Computed values

HSE06-D3(BJ)//r²SCAN+rVV10 gives the reaction PH3(g) → PH2* + H* (dissociative adsorption) at the two atoms of one dimer (bare Si and bare Si) on clean silicon (001) 2×1 surface under an equibiaxial in-plane strain of +3.0% (surface cell area 2.51 nm²) (remark: r2SCAN+rVV10 missed its lab check on barriers) a forward reaction barrier from the adsorbed state of 0.71 eV, an apparent barrier referenced to separated reactants of -0.68 eV and a reverse activation barrier E_a(rev) of 1.79 eV.

a collision-limit estimate on ωB97M-V//PBE0-D3(BJ) predicts that the gas-phase reaction In(tBu)3 → In(tBu)2 + tBu (remark: not checked against measurements) has a log10 of an upper bound on the high-pressure rate constant in s⁻¹ at 200 °C of -1.9, a log10 of an upper bound on the high-pressure rate constant in s⁻¹ at 300 °C of 2.1 and a log10 of an upper bound on the high-pressure rate constant in s⁻¹ at 400 °C of 4.9.

r2SCAN gives V_O near the a-SiO2/a-InGaZnO4 interface (mixed Ga/In/Zn coordination (1/1/2), 3.3 Å inside a-InGaZnO4 from interface 1, E_F at the top of the a-InGaZnO4 valence band, μ set by molecular O2) (remark: one site in one model; includes a wider rearrangement of the stack; not checked against measurements) a defect formation energy in charge state +1 of 2.45 eV and a defect formation energy in charge state 0 of 3.60 eV.

r²SCAN + Boltzmann transport with a constant relaxation time predicts that CsCl-type LuHg (r2SCAN-relaxed structure) (remark: this method missed its lab check on Hall coefficients for a constant mean free path) has an ordinary Hall coefficient for ω_cτ ≪ 1 at 295 K (R_H < 0 for electrons) of 0.323 ×10⁻¹⁰ m³/C.